Crystal; System; Method; Remark; Result
α-PbO2-type TiO2 with 2 Zn for Ti and 2 O vacancies in 8 formula units; lowest arrangement found, stress-free, space group P1; r2SCAN+rVV10; "not checked against measurements; the α-PbO2-type cell is probably only metastable; the α-PbO2-type cell is partly reconstructed; the α-PbO2-type cell's phonons weren't tested"; "mean Zn–X distance (X = bonded atom) 1.941 Å; effective number of nearest neighbors around Zn 3.9; mean Ti–X distance (X = bonded atom) 1.925 Å; effective number of nearest neighbors around Ti 5.4"
180° DW on (11-20) in wurtzite-type ZnS; the armchair inversion boundary, at +4% biaxial strain across the polar axis; r2SCAN+rVV10; -; "lav(Zn), domain interior 2.371 Å; mean bond distance around Zn atoms at the domain wall 2.376 Å; average Zn bond length in the activated state for wall propagation 2.390 Å"